Simulation summary

hydroxylated (101) face of α-cristobalite SiO<sub>2</sub> with 4.9 OH nm⁻² present as single silanols, band of the torsion of OH bonded to Hf (the higher in wavenumber of 2 such; one mode per cell) at the reacting site before the step O-HfCl(OH)2* + H2O → O-Hf(OH)3* + HCl (earlier: HfCl4 binds at O-H and loses Cl as HCl, then H2O replaces the grafted group's Cl with OH, releasing HCl (twice)), computational cell 1.6 nm² in area; r2SCAN+rVV10 (remark: such values missed their lab check in r2SCAN+rVV10; less sure, as it couples to atoms that were held); harmonic frequency 458 1/cm; harmonic vibrational frequency upon H-to-D isotopic substitution 347 1/cm